Simulation summary

Calculations on I4/mmm WSi2(001) on Pbca PdSe2(001) with r2SCAN+rVV10 (remark: this method failed a lab check: work of separation) yield a work of separation of 1.44 J/m². With r2SCAN+rVV10, we obtain for I4/mcm Fe2B(001) on Pna21 ZnSiN2(010) (remark: this method failed a lab check: work of separation) a work of separation of 3.17 J/m². Calculations on P6_3/mmc Ti(10-10) deposited on Fm-3m NbC(100) with r2SCAN+rVV10 yield a work of separation of 3.63 J/m², a shortest distance across of 2.08 Å and a contact potential of 0.28 eV. Calculations on Pnma PrScO3(101) deposited on Fm-3m CaS(100) with r2SCAN+rVV10 yield a work of separation of 1.51 J/m², a shortest distance across of 2.33 Å and an interface dipole of -1.16 eV. Calculations on P6_3/mmc WSe2(0001) deposited on P-3m1 TiS2(0001) with r2SCAN+rVV10 yield a work of separation of 0.38 J/m², a shortest distance across of 3.51 Å and an interface dipole of -1.05 eV. With r2SCAN+rVV10, we obtain for F-43m ZnSe(111)A deposited on Pnma Ca2Si(001) a work of separation of 1.29 J/m², a shortest distance across of 2.37 Å and an interface dipole of 1.35 eV. With r2SCAN+rVV10, we obtain for P-3m1 Hf2N2S(0001) deposited on Fm-3m K2PdCl6(111) a work of separation of 0.43 J/m², a shortest distance across of 2.93 Å and an interface dipole of 0.18 eV. Calculations on P-6m2 TaN(10-10) deposited on Fm-3m Li3Sb(100) with r2SCAN+rVV10 (remark: this method failed a lab check: work of separation) yield a work of separation of 1.49 J/m². With r2SCAN+rVV10, we obtain for R-3m Ca2AsI(10-14) deposited on I4/mmm Ca4As2O(001) a work of separation of 1.15 J/m², a shortest distance across of 2.81 Å and an interface dipole of 0.43 eV. With r2SCAN+rVV10, we obtain for Immm Rb2PtS2(011) deposited on C2/c CaGa4O7(110) a work of separation of 0.72 J/m², a shortest distance across of 2.29 Å and an interface dipole of -1.19 eV. Calculations on Pnma YScO3(110) on Cmc21 Ca3Ti2O7(110) with r2SCAN+rVV10 yield a work of separation of 2.23 J/m², a shortest distance across of 1.87 Å and an interface dipole of 1.22 eV. Calculations on P-4m2 AlGaAs2(112) [zincblende (110)] deposited on P-4m2 AlInP2(100) [zincblende (110)], coincidence cell 4 with r2SCAN+rVV10 yield a work of separation of 2.04 J/m², a shortest distance across of 2.36 Å and an interface dipole of -0.04 eV. Calculations on R3m NiS(02-21) deposited on F-43m LiAlGe(110) with r2SCAN+rVV10 (remark: this method failed a lab check: work of separation) yield a work of separation of 1.46 J/m². With r2SCAN+rVV10, we obtain for P4mm PbTiO3(100) on F-43m BN(100) a work of separation of 2.89 J/m², a shortest distance across of 1.37 Å and an interface dipole of -0.68 eV. With r2SCAN+rVV10, we obtain for R-3m Sr3V2O8(0001) deposited on C2/c Ta2O5(100) a work of separation of 1.04 J/m², a shortest distance across of 1.97 Å and an interface dipole of -3.05 eV. Calculations on P6_3/mmc Ti2GaN(0001) deposited on Cmcm TiSi2(010) with r2SCAN+rVV10 yield a work of separation of 5.24 J/m², a shortest distance across of 2.56 Å and a contact potential of -0.45 eV. With r2SCAN+rVV10, we obtain for Pm-3m MgAg(110) on P21/c CaTiSiO5(100) (remark: this method failed a lab check: work of separation) a work of separation of 0.90 J/m². Calculations on P6_3/mmc Zr(0001) deposited on P6/mmm ZrB2(0001) with r2SCAN+rVV10 yield a work of separation of 8.41 J/m², a shortest distance across of 2.52 Å and a contact potential of -1.75 eV. Calculations on Cmcm TiSi2(010) on Fm-3m Ca(100) with r2SCAN+rVV10 yield a work of separation of 2.33 J/m², a shortest distance across of 2.89 Å and a contact potential of 2.46 eV. Calculations on Mg2Ga2Se5 in bilayer form with r2SCAN+rVV10 (remark: this method failed a lab check: work of separation) yield a work of separation of 0.255 J/m². Calculations on P6_3/mmc Hf(10-11) deposited on P-4m2 AlInP2(100) [zincblende (110)] with r2SCAN+rVV10 (remark: this method failed a lab check: work of separation) yield a work of separation of 2.62 J/m². With r2SCAN+rVV10, we obtain for Ru-terminated RuSi(111) with a Sn(100) overlayer a work of separation of 2.61 J/m², a work of adhesion (at most twice the metal's surface energy) of 1.19 J/m², a contact angle of 0 degrees and a spacing of 1.82 Å. Calculations on Pm-3m HfIr3(100) deposited on Fd-3m LaMg2(100) with r2SCAN+rVV10 yield a work of separation of 4.10 J/m², a shortest distance across of 2.58 Å and a contact potential of 2.17 eV. With r2SCAN+rVV10, we obtain for P6_3/mmc Ti2GaC(0001) deposited on F-43m GaP(110) (remark: this method failed a lab check: work of separation) a work of separation of 3.45 J/m².